Relaxed structures from a DFT study of these cases:
- P on Si's site with added H near the interface of nitrided SiO2 on the polar faces of 4H-SiC
- P on Si's site near the interface of nitrided SiO2 on the polar faces of 4H-SiC

They can include metastable forms and reference structures, such as a clean host or a free molecule. Learned potentials proposed many of the starting structures, and made any amorphous part.

A periodic cell (C83H4N13O62PSi121, charge +1, net moment 1 μB), relaxed in r2SCAN:
284
Lattice="11.0972 0 0 -0.4268 11.089 0 -0.4669 -0.38 26.8402" pbc="T T T"
C 7.983 0.701 0.542
C 2.025 2.059 0.71
C 3.285 7.289 0.69
C 0.207 7.947 0.686
C 10.127 2.939 0.793
C 6.342 6.513 0.754
N 5.005 1.377 0.922
C 1.215 5.058 0.862
N 8.375 8.785 0.891
N 5.406 9.565 0.864
N 2.449 10.249 0.94
N 10.541 10.969 0.897
N 7.095 3.606 0.977
N 4.194 4.284 0.973
N 9.25 5.822 1.012
Si 7.104 10.007 1.248
Si 1.575 0.323 1.348
Si 9.725 1.134 1.297
Si 6.681 1.901 1.347
Si 3.757 2.588 1.349
Si 5.028 7.851 1.272
Si 1.993 8.55 1.328
Si 10.046 9.287 1.292
Si 4.14 10.756 1.35
Si 0.762 3.331 1.415
Si 8.777 4.134 1.428
Si 5.843 4.776 1.434
Si 2.945 5.516 1.417
Si 8.049 7.074 1.402
Si -0.158 6.248 1.464
C 1.576 0.377 3.244
C 9.678 1.131 3.208
C 6.707 1.855 3.245
C 4.995 7.772 3.196
C 1.992 8.498 3.232
C 10.126 9.238 3.213
C 7.128 10.027 3.185
C 4.144 10.73 3.243
C 3.712 2.591 3.254
C 0.745 3.333 3.288
C 8.832 4.086 3.302
C 5.856 4.825 3.306
C 2.883 5.568 3.289
C -0.119 6.285 3.321
C 7.981 7.055 3.281
Si 8.836 10.484 3.84
Si 6.277 0.137 3.872
Si 3.288 0.866 3.868
Si 0.295 1.602 3.862
Si 8.404 2.351 3.885
Si 5.424 3.087 3.895
Si 2.454 3.832 3.89
Si 10.548 4.559 3.92
Si 7.557 5.327 3.92
Si 4.585 6.063 3.899
Si 1.591 6.788 3.904
Si 9.69 7.537 3.904
Si 6.7 8.296 3.855
Si 3.712 9.004 3.857
Si 0.722 9.74 3.87
C 6.278 0.134 5.781
C 3.308 0.854 5.765
C 0.273 1.599 5.756
C 8.406 2.349 5.785
C 5.428 3.091 5.797
C 2.454 3.861 5.777
C 10.551 4.566 5.812
C 7.558 5.321 5.806
C 4.583 6.064 5.793
C 1.588 6.796 5.8
C 9.691 7.535 5.796
C 6.697 8.28 5.77
C 3.714 9 5.772
C 0.728 9.74 5.782
C 8.834 10.476 5.754
Si 1.582 0.382 6.38
Si 9.674 1.104 6.388
Si 6.702 1.856 6.412
Si 3.715 2.597 6.393
Si 0.744 3.326 6.389
Si 8.833 4.08 6.405
Si 5.852 4.824 6.418
Si 2.881 5.578 6.41
Si -0.125 6.304 6.409
Si 7.98 7.048 6.416
Si 4.999 7.783 6.414
Si 2.011 8.517 6.418
Si 10.117 9.258 6.408
Si 7.129 9.994 6.402
Si 4.152 10.718 6.406
H 2.016 2.099 6.915
C 1.594 0.406 8.312
C 9.684 1.103 8.274
C 6.695 1.865 8.307
C 3.693 2.592 8.32
C 0.765 3.309 8.318
C 8.837 4.085 8.282
C 5.844 4.813 8.311
C 2.88 5.569 8.295
C -0.128 6.3 8.29
C 7.985 7.043 8.313
C 4.995 7.778 8.31
C 2.004 8.523 8.322
C 10.128 9.265 8.307
C 7.128 9.993 8.302
C 4.141 10.726 8.31
Si 7.977 0.625 8.94
P 2.033 2.082 8.881
Si 10.079 2.825 8.883
Si 7.132 3.591 8.942
Si 1.177 5.111 8.908
Si 9.27 5.804 8.939
Si 6.273 6.547 8.949
Si 8.413 8.773 8.945
Si -0.135 -0.103 8.952
Si 5.003 1.35 8.954
Si 4.143 4.347 8.965
Si 3.292 7.289 8.962
Si 0.295 8.022 8.958
Si 5.426 9.491 8.951
Si 2.447 10.232 8.971
C 2.035 2.082 10.69
C 10.08 2.836 10.725
C -0.114 -0.094 10.848
C 7.986 0.635 10.836
C 4.991 1.366 10.84
C 7.136 3.599 10.835
C 1.167 5.116 10.761
C 9.272 5.803 10.84
C 6.275 6.547 10.844
C 8.414 8.781 10.838
C 4.146 4.336 10.864
C 3.28 7.275 10.868
C 0.28 8.022 10.865
C 5.414 9.486 10.851
C 2.426 10.234 10.872
Si 0.716 3.353 11.153
Si 7.99 7.05 11.448
Si 1.584 0.385 11.506
Si 9.703 1.145 11.455
Si 6.702 1.876 11.454
Si 3.717 2.609 11.463
Si 8.86 4.069 11.451
Si 5.869 4.828 11.492
Si 2.846 5.549 11.508
Si -0.124 6.284 11.502
Si 4.988 7.754 11.505
Si 1.984 8.495 11.501
Si 10.115 9.279 11.489
Si 7.12 9.999 11.467
Si 4.144 10.725 11.479
C 0.748 3.316 12.874
C 9.726 1.171 13.347
C 6.684 1.885 13.318
C 7.999 7.059 13.31
C 3.685 2.609 13.364
C 8.904 4.05 13.365
C 5.906 4.834 13.401
C 2.827 5.505 13.438
C 4.97 7.725 13.424
C 1.97 8.487 13.379
C 10.113 9.314 13.394
C 7.111 10.01 13.352
C 4.139 10.713 13.361
C 1.595 0.42 13.486
C -0.125 6.253 13.45
Si 0.359 1.837 13.906
Si 8.406 2.36 13.942
Si 2.217 3.737 13.898
Si -0.369 4.381 13.904
Si 7.666 5.333 13.939
Si 3.685 8.984 13.944
Si 6.257 0.161 13.963
Si 3.337 0.887 14.013
Si 5.424 3.13 13.999
Si 9.676 7.584 13.973
Si 6.7 8.264 13.986
Si 8.803 10.553 13.962
Si 4.555 5.966 14.07
Si 1.569 6.736 14.1
Si 0.719 9.742 14.081
C 0.739 3.298 15.196
O 7.958 5.455 15.55
H 6.711 8.257 15.467
O 3.635 0.975 15.634
O 8.388 2.193 15.579
O 3.487 8.951 15.564
O 8.552 10.742 15.593
N 6.299 0.414 15.702
O 4.553 5.686 15.706
N 9.504 7.783 15.679
N 5.367 3.108 15.755
N 0.737 9.436 15.825
N 1.638 6.804 15.872
Si 7.921 0.757 16.214
Si 5.053 1.469 16.307
H 0.72 3.277 16.284
Si 2.136 8.447 16.312
Si 8.992 6.324 16.447
Si 5.013 4.501 16.747
O 10.367 5.45 16.699
Si -0.624 8.786 16.712
Si 0.617 6.262 17.192
O 6.132 5.174 17.717
O 0.033 7.693 17.73
O 7.913 0.872 17.79
O 3.914 3.936 17.838
O 8.23 6.774 17.767
O 2.594 8.434 17.836
O 9.755 9.699 17.835
O 4.902 1.523 17.92
Si 6.879 6.35 18.538
O 1.165 5.661 18.614
O 5.96 7.676 18.696
O 0.287 0.651 18.831
Si 3.995 2.598 18.768
O 2.515 1.996 18.982
Si 10.012 10.476 19.229
Si 7.621 0.387 19.298
O 6.029 10.34 19.337
Si 2.472 8.86 19.378
O 2.083 10.428 19.39
Si 1.724 0.744 19.584
O 9.006 -0.237 19.804
Si 5.54 8.835 19.753
O 7.438 5.806 19.944
Si 0.686 6.377 20.036
O 3.951 8.772 20.009
O 10.145 6.216 20.12
O 1.432 7.838 20.101
O 7.41 1.738 20.152
O 4.634 2.821 20.225
O -0.375 9.805 20.562
Si 8.809 5.522 20.761
O 8.932 3.895 20.879
O 1.41 0.865 21.183
O 6.235 8.439 21.15
Si 7.922 2.712 21.356
O 1.198 5.648 21.394
Si 5.131 2.621 21.748
Si 0.207 10.667 21.834
O 6.552 3.385 21.922
O 5.433 1.074 22.151
O 8.575 6.148 22.223
O 7.584 10.429 22.164
O 8.658 1.835 22.508
Si 6.601 9.204 22.509
O 10.522 0.028 22.782
O 3.984 3.123 22.755
O 1.263 9.896 22.796
Si 8.969 0.323 23.003
Si 1.298 5.781 22.997
O 5.298 9.805 23.249
O 2.357 6.919 23.442
Si 5.272 0.236 23.527
Si 7.728 6.616 23.495
O 7.333 8.169 23.466
O 1.829 4.373 23.558
O 6.396 5.708 23.666
O -0.094 6.133 23.733
O 3.712 0.228 23.868
Si 3.185 3.663 24.04
Si 2.034 10.354 24.154
O 8.621 0.009 24.574
O 4.593 7.318 24.717
O 6.132 0.865 24.773
O 4.199 4.68 24.788
Si 5.299 5.859 24.83
O 8.634 6.534 24.813
Si 2.994 7.524 24.788
O 2.573 9.059 24.934
O 1.502 0.126 25.124
O 2.65 2.533 25.071
Si 10.126 6.052 25.088
O -0.058 2.157 25.204
O 8.261 2.37 25.349
Si 7.594 0.866 25.502
O 9.982 4.47 25.462
Si 1.421 1.65 25.668
Si 9.73 2.911 25.81
O 2.517 6.703 26.118
O -0.289 7.143 26.121
O 6.138 5.85 26.21
H 0.79 4.686 26.612

A periodic cell (C83H4N13O62PSi121, charge +2), relaxed in r2SCAN:
284
Lattice="11.0972 0 0 -0.4268 11.089 0 -0.4669 -0.38 26.8402" pbc="T T T"
C 7.996 0.705 0.542
C 2.036 2.063 0.708
C 6.353 6.517 0.747
C 3.295 7.294 0.68
C 0.217 7.952 0.681
C 10.139 2.943 0.792
N 5.019 1.379 0.917
C 1.226 5.062 0.859
N 8.386 8.791 0.889
N 5.418 9.572 0.863
N 2.461 10.255 0.941
N 10.553 10.975 0.899
N 7.107 3.61 0.976
N 4.206 4.288 0.969
N 9.26 5.826 1.011
Si 7.115 10.014 1.239
Si 1.587 0.329 1.342
Si 9.737 1.14 1.291
Si 6.694 1.903 1.337
Si 3.77 2.59 1.335
Si 5.039 7.857 1.257
Si 2.003 8.555 1.318
Si 10.057 9.292 1.284
Si 4.151 10.761 1.343
Si 0.774 3.334 1.408
Si 8.789 4.138 1.419
Si 5.854 4.781 1.423
Si 2.957 5.524 1.403
Si 8.059 7.08 1.392
Si -0.148 6.253 1.454
C 1.589 0.382 3.246
C 9.694 1.137 3.211
C 6.721 1.858 3.241
C 3.731 2.592 3.243
C 5.005 7.778 3.188
C 2.001 8.503 3.227
C 10.136 9.243 3.212
C 7.14 10.032 3.184
C 4.154 10.736 3.243
C 0.761 3.338 3.29
C 8.844 4.09 3.301
C 5.868 4.831 3.301
C 2.897 5.575 3.278
C -0.109 6.29 3.318
C 7.992 7.06 3.277
Si 6.709 8.301 3.845
Si 3.721 9.008 3.847
Si 8.847 10.489 3.833
Si 6.287 0.141 3.864
Si 3.3 0.872 3.866
Si 0.309 1.605 3.86
Si 8.416 2.355 3.873
Si 5.44 3.091 3.881
Si 2.483 3.839 3.866
Si 10.559 4.564 3.907
Si 7.569 5.333 3.909
Si 4.597 6.071 3.885
Si 1.602 6.792 3.891
Si 9.7 7.543 3.896
Si 0.732 9.744 3.862
C 6.283 0.138 5.779
C 3.302 0.876 5.778
C 0.311 1.615 5.777
C 8.416 2.352 5.782
C 5.446 3.094 5.79
C 2.499 3.851 5.752
C 10.571 4.563 5.816
C 7.572 5.325 5.804
C 4.595 6.072 5.783
C 1.597 6.796 5.794
C 9.699 7.541 5.795
C 6.706 8.283 5.766
C 3.719 9.006 5.767
C 0.737 9.748 5.781
C 8.845 10.486 5.756
Si 0.811 3.347 6.296
Si 1.597 0.383 6.367
Si 9.687 1.116 6.369
Si 6.712 1.855 6.402
Si 3.745 2.598 6.369
Si 8.841 4.078 6.385
Si 5.859 4.83 6.402
Si 2.895 5.58 6.389
Si -0.117 6.31 6.399
Si 7.988 7.054 6.41
Si 5.005 7.79 6.404
Si 2.018 8.519 6.409
Si 10.126 9.265 6.403
Si 7.134 9.996 6.391
Si 4.151 10.725 6.396
C 0.992 3.325 8.21
C 1.604 0.432 8.293
C 9.654 1.087 8.278
C 6.697 1.861 8.308
C 3.729 2.581 8.296
H 0.088 2.696 8.256
C 8.786 4.105 8.278
C 5.827 4.827 8.301
C 2.88 5.57 8.282
C -0.138 6.295 8.286
C 7.984 7.045 8.313
C 4.991 7.776 8.305
C 2 8.522 8.317
C 10.129 9.277 8.308
C 7.118 9.977 8.296
C 4.141 10.722 8.306
Si 7.933 0.585 8.95
P 2.127 2.059 8.882
Si 1.184 5.137 8.901
Si 8.413 8.772 8.948
Si -0.126 -0.097 8.965
Si 5.013 1.338 8.951
Si 9.683 2.745 9.025
Si 7.064 3.602 8.95
Si 4.136 4.35 8.96
Si 9.261 5.817 8.954
Si 6.268 6.555 8.95
Si 3.291 7.291 8.957
Si 0.292 8.026 8.958
Si 5.414 9.481 8.951
Si 2.447 10.228 8.966
C 2.036 2.082 10.675
C 1.152 5.111 10.746
C 7.971 0.626 10.843
C 4.982 1.363 10.836
C 10.038 2.83 10.762
C 7.117 3.6 10.841
C 9.261 5.801 10.849
C 6.266 6.547 10.844
C 8.407 8.781 10.841
C -0.119 -0.091 10.854
C 4.137 4.335 10.857
C 3.27 7.27 10.862
C 0.271 8.019 10.863
C 5.403 9.481 10.85
C 2.417 10.232 10.866
Si 0.711 3.351 11.133
Si 1.582 0.379 11.512
Si 9.685 1.115 11.489
Si 6.686 1.872 11.468
Si 3.716 2.611 11.469
Si 8.826 4.089 11.492
Si 5.852 4.833 11.502
Si 2.836 5.546 11.506
Si -0.133 6.284 11.508
Si 7.976 7.053 11.458
Si 4.975 7.75 11.51
Si 1.976 8.492 11.501
Si 10.107 9.274 11.498
Si 7.104 9.988 11.479
Si 4.135 10.721 11.482
C 0.725 3.306 12.855
C 6.672 1.883 13.325
C 7.987 7.058 13.316
C 9.711 1.163 13.363
C 3.673 2.607 13.361
C 8.887 4.049 13.385
C 5.892 4.833 13.405
C 2.812 5.5 13.43
C -0.135 6.248 13.448
C 4.956 7.72 13.424
C 1.959 8.484 13.375
C 10.103 9.311 13.397
C 7.097 10.004 13.359
C 4.128 10.71 13.36
C 1.587 0.418 13.482
Si 0.35 1.831 13.905
Si 2.202 3.733 13.884
Si -0.379 4.379 13.904
Si 3.673 8.982 13.946
Si 6.244 0.157 13.973
Si 3.328 0.885 14.016
Si 8.389 2.355 13.959
Si 5.412 3.13 14.01
Si 7.647 5.337 13.957
Si 9.665 7.581 13.981
Si 6.685 8.259 13.997
Si 8.789 10.542 13.978
Si 4.538 5.963 14.076
Si 1.559 6.734 14.104
Si 0.71 9.736 14.086
C 0.731 3.296 15.181
H 6.693 8.251 15.475
O 3.624 0.977 15.632
O 8.376 2.185 15.59
O 7.944 5.459 15.56
O 3.477 8.951 15.562
O 8.535 10.733 15.603
N 6.286 0.412 15.707
O 4.535 5.68 15.706
N 9.493 7.784 15.682
N 5.356 3.108 15.759
N 0.73 9.432 15.824
N 1.632 6.801 15.869
Si 7.907 0.749 16.231
Si 5.041 1.469 16.317
H 0.719 3.277 16.269
Si 2.13 8.443 16.319
Si 8.984 6.325 16.458
O 10.362 5.448 16.687
Si -0.631 8.786 16.719
Si 5.002 4.504 16.758
Si 0.611 6.256 17.194
O 6.124 5.182 17.715
O 0.028 7.688 17.725
O 7.898 0.866 17.801
O 3.906 3.935 17.843
O 8.225 6.776 17.775
O 2.592 8.424 17.837
O 9.755 9.701 17.837
O 4.892 1.523 17.924
Si 6.872 6.352 18.549
O 1.161 5.655 18.61
O 5.954 7.677 18.705
O 0.279 0.653 18.838
Si 3.987 2.598 18.779
O 2.508 1.996 18.984
Si 10.009 10.475 19.237
Si 7.613 0.381 19.314
O 6.018 10.341 19.349
Si 2.466 8.857 19.381
O 2.074 10.425 19.377
Si 1.719 0.742 19.587
O 8.999 -0.248 19.807
Si 5.532 8.834 19.765
O 7.436 5.801 19.948
Si 0.684 6.371 20.038
O 3.942 8.771 20.015
O 10.145 6.21 20.115
O 1.425 7.834 20.097
O 7.412 1.737 20.161
O 4.635 2.821 20.229
O -0.375 9.802 20.565
Si 8.81 5.519 20.764
O 8.934 3.894 20.883
O 1.416 0.858 21.186
O 6.228 8.438 21.161
Si 7.925 2.713 21.363
O 1.202 5.643 21.393
Si 5.135 2.622 21.752
Si 0.21 10.662 21.838
O 6.554 3.387 21.927
O 5.435 1.074 22.155
O 8.583 6.153 22.223
O 7.582 10.432 22.167
O 8.662 1.837 22.515
Si 6.601 9.206 22.517
O 10.526 0.025 22.784
O 3.987 3.126 22.757
O 1.266 9.892 22.801
Si 8.973 0.323 23.003
Si 1.307 5.783 22.995
O 5.301 9.807 23.261
O 2.371 6.919 23.436
Si 5.275 0.239 23.532
Si 7.734 6.62 23.494
O 7.34 8.173 23.473
O 1.833 4.376 23.566
O 6.402 5.712 23.662
O -0.084 6.142 23.73
O 3.715 0.231 23.875
Si 3.191 3.667 24.041
Si 2.039 10.352 24.155
O 8.628 0.012 24.576
O 4.601 7.32 24.73
O 6.136 0.871 24.779
O 4.206 4.682 24.792
Si 5.307 5.86 24.827
O 8.639 6.534 24.814
Si 3.002 7.526 24.783
O 2.579 9.058 24.938
O 1.507 0.124 25.13
O 2.659 2.537 25.076
Si 10.133 6.057 25.081
O -0.05 2.158 25.203
O 8.268 2.376 25.352
Si 7.601 0.871 25.495
O 9.995 4.476 25.464
Si 1.429 1.651 25.661
Si 9.739 2.916 25.802
O 2.517 6.704 26.114
O -0.283 7.147 26.12
O 6.152 5.846 26.207
H 0.796 4.688 26.609

A periodic cell (C83H4N13O62PSi121, charge +2), relaxed in r2SCAN:
284
Lattice="11.0972 0 0 -0.4268 11.089 0 -0.4669 -0.38 26.8402" pbc="T T T"
C 7.975 0.695 0.541
C 2.014 2.052 0.706
C 6.333 6.506 0.746
C 3.274 7.283 0.685
C 0.196 7.942 0.677
C 10.116 2.932 0.788
N 4.996 1.37 0.92
C 1.204 5.051 0.86
N 8.364 8.78 0.889
N 5.396 9.562 0.863
N 2.44 10.246 0.94
N 10.532 10.964 0.898
N 7.084 3.599 0.972
N 4.182 4.278 0.975
N 9.236 5.816 1.007
Si 7.095 10.005 1.24
Si 1.565 0.319 1.342
Si 9.715 1.129 1.292
Si 6.673 1.892 1.338
Si 3.746 2.577 1.336
Si 5.019 7.848 1.252
Si 1.982 8.549 1.312
Si 10.036 9.283 1.283
Si 4.13 10.751 1.344
Si 0.749 3.321 1.402
Si 8.767 4.126 1.417
Si 5.834 4.769 1.419
Si 2.934 5.509 1.405
Si -0.174 6.242 1.446
Si 8.038 7.07 1.392
C 1.568 0.371 3.246
C 9.67 1.125 3.209
C 6.698 1.849 3.242
C 3.705 2.578 3.248
C 4.985 7.769 3.185
C 1.981 8.498 3.222
C 10.116 9.233 3.211
C 7.118 10.021 3.183
C 4.133 10.725 3.244
C 0.729 3.322 3.281
C 8.82 4.079 3.297
C 5.848 4.816 3.298
C 2.868 5.556 3.297
C -0.137 6.279 3.309
C 7.968 7.05 3.277
Si 6.69 8.292 3.848
Si 3.702 9.001 3.847
Si 8.826 10.479 3.835
Si 6.268 0.132 3.868
Si 3.278 0.858 3.874
Si 0.284 1.592 3.864
Si 8.395 2.344 3.879
Si 5.416 3.078 3.886
Si 2.437 3.8 3.86
Si 10.534 4.551 3.907
Si 7.549 5.321 3.912
Si 4.588 6.062 3.862
Si 1.563 6.796 3.861
Si 9.675 7.534 3.894
Si 0.71 9.737 3.865
C 6.268 0.129 5.779
C 3.283 0.867 5.784
C 0.286 1.595 5.769
C 8.401 2.343 5.782
C 5.416 3.082 5.795
C 2.427 3.8 5.771
C 10.543 4.557 5.805
C 7.545 5.316 5.804
C 4.567 6.056 5.774
C 1.554 6.804 5.777
C 9.676 7.532 5.791
C 6.683 8.272 5.769
C 3.703 8.999 5.768
C 0.723 9.736 5.785
C 8.827 10.47 5.752
Si 2.816 5.544 6.126
Si 1.576 0.376 6.377
Si 9.673 1.098 6.385
Si 6.7 1.847 6.411
Si 3.72 2.583 6.393
Si 0.716 3.31 6.378
Si 8.821 4.072 6.401
Si 5.847 4.804 6.415
Si -0.155 6.298 6.399
Si 7.967 7.043 6.415
Si 4.986 7.793 6.411
Si 2.009 8.522 6.421
Si 10.108 9.254 6.407
Si 7.121 9.99 6.401
Si 4.14 10.723 6.405
H 3.652 5.826 7.586
C 1.596 0.424 8.296
C 9.684 1.1 8.271
C 6.692 1.861 8.306
C 3.675 2.582 8.31
C 0.788 3.295 8.29
C 8.839 4.082 8.277
C 5.836 4.805 8.315
C -0.123 6.299 8.277
C 7.982 7.038 8.313
C 4.986 7.772 8.316
C 2.002 8.524 8.327
C 10.128 9.263 8.305
C 7.127 9.99 8.3
C 4.139 10.721 8.309
C 2.93 5.582 8.392
Si 7.978 0.623 8.942
P 2.035 2.076 8.893
Si 10.082 2.82 8.879
Si 7.138 3.584 8.946
Si 1.162 5.099 8.878
Si 9.268 5.8 8.94
Si 8.412 8.771 8.948
Si -0.134 -0.102 8.951
Si 5.003 1.34 8.957
Si 4.177 4.29 9.033
Si 6.274 6.543 8.962
Si 3.297 7.351 9.04
Si 0.292 8.025 8.964
Si 5.43 9.493 8.956
Si 2.443 10.243 8.974
C 2.04 2.08 10.69
C 10.089 2.837 10.718
C 1.188 5.115 10.731
C -0.11 -0.095 10.844
C 7.99 0.634 10.835
C 4.993 1.364 10.841
C 7.143 3.597 10.836
C 9.28 5.801 10.837
C 8.417 8.78 10.839
C 4.16 4.322 10.898
C 6.277 6.544 10.853
C 3.286 7.286 10.908
C 0.285 8.022 10.866
C 5.418 9.485 10.854
C 2.427 10.235 10.873
Si 0.723 3.353 11.152
Si 1.583 0.382 11.515
Si 9.708 1.145 11.455
Si 6.707 1.873 11.46
Si 3.722 2.596 11.488
Si 8.869 4.067 11.454
Si 5.885 4.824 11.514
Si 2.854 5.546 11.524
Si -0.115 6.284 11.501
Si 7.997 7.049 11.455
Si 5.002 7.758 11.531
Si 1.981 8.505 11.523
Si 10.117 9.279 11.495
Si 7.125 10 11.474
Si 4.147 10.723 11.487
C 0.756 3.324 12.87
C 9.731 1.173 13.343
C 6.689 1.884 13.32
C 8.005 7.058 13.313
C 3.688 2.604 13.377
C 8.911 4.049 13.364
C 5.914 4.832 13.413
C 2.832 5.505 13.443
C -0.116 6.252 13.444
C 4.978 7.725 13.44
C 1.972 8.492 13.39
C 10.117 9.314 13.395
C 7.116 10.01 13.354
C 4.143 10.712 13.365
C 1.598 0.421 13.488
Si 0.363 1.84 13.904
Si 8.411 2.359 13.945
Si 2.221 3.736 13.906
Si -0.364 4.383 13.906
Si 7.674 5.332 13.947
Si 6.262 0.161 13.971
Si 3.34 0.883 14.025
Si 5.431 3.127 14.013
Si 9.683 7.584 13.977
Si 6.711 8.265 13.999
Si 3.69 8.986 13.957
Si 8.808 10.555 13.966
Si 4.561 5.965 14.083
Si 1.573 6.738 14.11
Si 0.719 9.744 14.094
C 0.741 3.298 15.194
H 6.728 8.26 15.478
O 3.638 0.967 15.643
O 8.393 2.193 15.579
O 7.967 5.45 15.553
O 3.488 8.955 15.573
O 8.558 10.745 15.594
N 6.304 0.413 15.705
O 4.55 5.678 15.712
N 9.509 7.78 15.679
N 5.37 3.103 15.762
N 0.737 9.438 15.832
N 1.642 6.805 15.874
Si 7.927 0.757 16.223
Si 5.056 1.464 16.319
H 0.72 3.272 16.282
Si 2.137 8.449 16.324
Si 8.999 6.321 16.454
O 10.376 5.448 16.692
Si -0.624 8.785 16.72
Si 5.015 4.497 16.759
Si 0.622 6.26 17.198
O 6.138 5.173 17.716
O 0.036 7.69 17.73
O 7.915 0.873 17.795
O 3.915 3.93 17.843
O 8.235 6.772 17.769
O 2.596 8.427 17.844
O 9.75 9.696 17.837
O 4.905 1.52 17.929
Si 6.883 6.349 18.542
O 1.169 5.656 18.615
O 5.963 7.674 18.693
O 0.29 0.642 18.832
Si 3.995 2.593 18.779
O 2.516 1.989 18.987
Si 10.011 10.471 19.233
Si 7.621 0.384 19.305
O 6.03 10.337 19.337
Si 2.475 8.853 19.388
O 2.086 10.421 19.395
Si 1.725 0.736 19.59
O 9.007 -0.239 19.809
Si 5.543 8.831 19.753
O 7.441 5.801 19.944
Si 0.689 6.369 20.04
O 3.955 8.765 20.014
O 10.149 6.208 20.122
O 1.435 7.83 20.107
O 7.409 1.735 20.16
O 4.636 2.822 20.231
O -0.376 9.795 20.562
Si 8.812 5.516 20.762
O 8.932 3.89 20.885
O 6.242 8.433 21.149
O 1.409 0.854 21.188
Si 7.924 2.708 21.362
O 1.203 5.634 21.394
Si 5.132 2.616 21.753
Si 0.206 10.655 21.835
O 6.553 3.377 21.934
O 5.424 1.065 22.153
O 8.574 6.147 22.224
O 7.577 10.43 22.169
O 8.663 1.832 22.514
Si 6.598 9.2 22.509
O 10.522 0.015 22.786
O 3.984 3.117 22.762
O 1.26 9.882 22.799
Si 8.97 0.317 23.003
Si 1.298 5.77 22.995
O 5.29 9.794 23.247
O 2.361 6.905 23.442
Si 5.264 0.224 23.524
Si 7.721 6.614 23.489
O 7.33 8.167 23.471
O 1.823 4.364 23.567
O 6.385 5.71 23.66
O -0.094 6.128 23.729
O 3.706 0.215 23.878
Si 3.182 3.655 24.042
Si 2.027 10.34 24.155
O 8.624 0.007 24.578
O 4.585 7.312 24.746
O 6.124 0.853 24.775
O 4.193 4.673 24.797
Si 5.293 5.851 24.828
O 8.624 6.523 24.812
Si 2.985 7.514 24.79
O 2.559 9.045 24.946
O 1.494 0.114 25.128
O 2.646 2.526 25.079
Si 10.118 6.046 25.076
O -0.067 2.148 25.202
O 8.248 2.369 25.349
Si 7.587 0.86 25.492
O 9.98 4.466 25.465
Si 1.414 1.641 25.658
Si 9.72 2.906 25.798
O 2.497 6.688 26.12
O -0.3 7.136 26.116
O 6.14 5.833 26.208
H 0.782 4.679 26.609
